DFT results

Compound  Space group  Theory  Result
Cl$_{2}$Ni$_{3}$O$_{10}$Se$_{4}$  #12  r2SCAN+U  elastic constant (C44) 33.6 GPa; elastic constant (C55) 33.3 GPa; elastic constant (C66) 26.6 GPa; elastic constant (C15) 6.2 GPa; elastic constant (C25) 9.4 GPa; elastic constant (C35) 11.7 GPa
tetragonal copper manganese arsenide  #129  DFT (r2SCAN)  unscreened plasma energy of free electrons 2.14 eV; least unscreened plasma energy over polarisations 0.90 eV; lowest plasmon 16.94 eV; sunlight absorbed by an opaque piece 50 %; daylight through a 10 nm film 20 %; width of hyperbolic range 0.00 eV